DFT results

rhombohedral ordered YTe₀.₅Se₀.₅ in R3m (-1.5% strain applied along the [112̄0] axis) was studied in HSE12s, where its atomic volume equals 26 Å3/atom.